Calculations on magnesium-site sodium in Zn₃MgSe₄ (P4̄3m, #215) (an ordered alloy) with r2SCAN with HSE06 band edges + a polaron self-interaction correction (remark: not converged with the cell's size; such peaks were too low in GaN; this method missed its lab check on levels) yield an emission peak energy for radiative electron capture in charge state 0 of 1.69 eV.